{"compound": "NbMoTe₄", "space_group": "P6̄m2", "system": "neutral interstitial H (Hᵢ), 24-atom cell", "method": "r2SCAN meta-GGA", "near-Fermi-level density of states (DOS, window half-width ≈ 0.4 eV) [states/eV per atom]": 0.304}
{"compound": "pyrite-type SiP₂", "method": "DFT-LDA", "near-Fermi-level density of states (DOS, window half-width ≈ 0.4 eV) [states/eV per atom]": 0.134}
{"compound": "NbSSe", "space_group": "P-3m1", "system": "P substituting for Se, 1 in 8", "method": "PBE+D3(BJ)", "near-Fermi-level density of states (DOS, window half-width ≈ 0.4 eV) [states/eV per atom]": 0.692}
{"compound": "Pt₂S₂SeTe", "space_group": "Pm", "system": "neutral native Se interstitial (Seᵢ), 24-atom cell", "method": "optB88-vdW", "remark": "doubtful: the k-mesh, or the interpolation on it, may be too coarse", "near-Fermi-level density of states (DOS, window half-width ≈ 0.4 eV) [states/eV per atom]": 0.281}
{"compound": "Fe₂Ni", "space_group": "I4/mmm", "system": "neutral vacancy on the Ni sublattice (VNi), under -0.5% of biaxial strain in the (001) plane, 27-atom cell", "method": "DFT-LDA", "near-Fermi-level density of states (DOS, window half-width ≈ 0.4 eV) [states/eV per atom]": 1.263, "spin polarization P close to the Fermi level [%]": 8.04, "total magnetic moment per cell [Bohr magnetons]": 42.48, "maximum site-projected spin moment [Bohr magnetons]": 2.127}
{"compound": "Hf₄Ti₄C₅", "space_group": "C2/m", "method": "WC", "near-Fermi-level density of states (DOS, window half-width ≈ 0.4 eV) [states/eV per atom]": 0.476}
{"compound": "Co₂PtPdSi₄", "space_group": "Pm", "method": "r2SCAN meta-GGA", "near-Fermi-level density of states (DOS, window half-width ≈ 0.4 eV) [states/eV per atom]": 0.233}
{"compound": "Pt₂SSe₃", "space_group": "P3m1", "method": "LDA (VWN)", "near-Fermi-level density of states (DOS, window half-width ≈ 0.4 eV) [states/eV per atom]": 0.241}
{"compound": "Mg₃Al₃Cd", "space_group": "Cm", "method": "DFT (PBE)", "near-Fermi-level density of states (DOS, window half-width ≈ 0.4 eV) [states/eV per atom]": 0.357}
{"compound": "InGaTe₂", "space_group": "P4/mmm", "system": "neutral vacancy on the Ga sublattice (VGa), 32-atom cell", "method": "DFT (PBE)", "near-Fermi-level density of states (DOS, window half-width ≈ 0.4 eV) [states/eV per atom]": 0.422}
{"compound": "rock salt LaSb", "method": "DFT (PBEsol)", "near-Fermi-level density of states (DOS, window half-width ≈ 0.4 eV) [states/eV per atom]": 0.181}
{"compound": "A15 Ta₃Sn", "method": "WC", "remark": "doubtful", "near-Fermi-level density of states (DOS, window half-width ≈ 0.4 eV) [states/eV per atom]": 0.922}